Simulation summary

MgLu3Rh3Cu2 (Amm2); r2SCAN meta-GGA; ΔE_f -0.6 eV/atom
TaMo4Se10 (P1), 2D sheet, 1 layer thick; rev-vdW-DF2 (remark: doubtful: it includes the strain energy of another functional's geometry); ΔE_f -0.6 eV/atom
In2Te (Cmcm); SCAN+rVV10 (remark: doubtful: it includes the strain energy of another functional's geometry); ΔE_f -0.2 eV/atom; vs measured: In2Te (orthorhombic, Pnnm): formation enthalpy -79.9 kJ/mol (298 K)
ScAl5N6 (P31m); r2SCAN meta-GGA; ΔE_f -1.7 eV/atom
Sr2LaRh (R3m); r2SCAN meta-GGA; ΔE_f -0.3 eV/atom
Co2Pt4AuCu (P4mm); SevenNet-l3i5 (machine-learned potential); ΔE_f -0.1 eV/atom
Ca4Ag2CN (Amm2); DFT (PBEsol); ΔE_f -0.2 eV/atom
SrSb2 (P21/m); r2SCAN meta-GGA; ΔE_f -0.8 eV/atom
SnO2 (Pnma); SCAN (remark: doubtful: it includes the strain energy of another functional's geometry); ΔE_f -1.8 eV/atom; vs measured: SnO2 (tetragonal, P42/mnm): formation enthalpy -580.7 kJ/mol (298 K)
Zr3Au3Cu2 (P-62m); DFT (PBEsol); ΔE_f -0.4 eV/atom
Pd7GaAs2 (I4/mmm); DFT (PBEsol); ΔE_f -0.4 eV/atom
BiSbSeTe2 (P2/m); BLYP+D3 (remark: doubtful: it includes the strain energy of another functional's geometry); ΔE_f -0.2 eV/atom